Simulation summary

1. a-SiO₂ with an OH site density of 4.1 sites/nm², WF6 adsorbed on a full inhibitor layer of (dimethylamino)trimethylsilane (bound by SiMe3(NMe2) + H* → SiC3H9* + C2H7N; 2.8 per nm²), less one molecule per cell,, 1.45 nm² cell, gas at 10 Pa: transition-state theory on HSE06-D3(BJ)//r2SCAN+rVV10 (remark: not checked against measurements; one patch of a glass that a learned potential made; the slab has a lower form; with estimated vibrations) log10(equilibrium coverage) of the molecularly adsorbed species at 400 °C, as a fraction of sites and with reactions neglected -9.0